We ran r2SCAN ΔSCF on r2SCAN+rVV10 geometries on a surface Hf atom (bonded to 6 O, and to F of the adsorbate; 3.8 Å below the adsorbate-free surface's top heavy atom) beside intact adsorbed HfF4 on HfO2 (amorphous, 6.7 surface OH per nm²) (coverage 0.84 per nm²) (remark: its lab check passed, but had no case like this; one small patch, and a learned potential made the glass; less sure for a transition metal in a compound) and found that its Hf 4f7/2 binding energy shift relative to the substrate peak is -0.05 eV, its initial-state term of ΔE_B(Hf 4f7/2) relative to the substrate line is -0.16 eV and its final-state component of the Hf 4f7/2 CLS (referenced to the substrate line) is 0.11 eV.